Computed values

tetragonal Ba₅Sb₂OSe (#123) by SevenNet-0 (machine-learned potential) => elastic stiffness constant C44 14.30 GPa, νH 0.287, longitudinal wave velocity of the polycrystalline aggregate 3.118 km s⁻¹, speed of sound (shear waves, polycrystal) 1.703 km s⁻¹, θD^el 167.4 K
tetragonal PdPtNiGa (#129) by MACE-MPA-0 (machine-learned potential) => elastic stiffness constant C44 84.99 GPa, νH 0.353, longitudinal wave velocity of the polycrystalline aggregate 4.509 km s⁻¹, speed of sound (shear waves, polycrystal) 2.146 km s⁻¹, θD^el 298.9 K
tetragonal AuAlGeSe₄ (#82), keeping the AuAlSiSe₄ lattice by MACE-MPA-0 (machine-learned potential) => elastic stiffness constant C44 19.91 GPa, νH 0.337, longitudinal wave velocity of the polycrystalline aggregate 3.221 km s⁻¹, speed of sound (shear waves, polycrystal) 1.597 km s⁻¹, θD^el 182.6 K
tetragonal Mn₃FeNi₄ (#123) by PET-OMat-S (machine-learned potential) => elastic stiffness constant C44 101.2 GPa, νH 0.330, longitudinal wave velocity of the polycrystalline aggregate 5.277 km s⁻¹, speed of sound (shear waves, polycrystal) 2.656 km s⁻¹, θD^el 387.2 K